First-principles data

* In4TeSe2S in P3m1, P3m1 order with 25% unlike pairs: HSE06@PBE computed band gap Eg 0.84 eV
* MoSTe, two-dimensional structure: revPBE+SOC computed band gap Eg 0.97 eV
* TiMoC in I-4m2, +1% biaxial strain in the (001) plane, other dimensions held: PBE computed band gap Eg 0.00 eV
* K2Y2S3O in Pm: MS2 computed band gap Eg 2.72 eV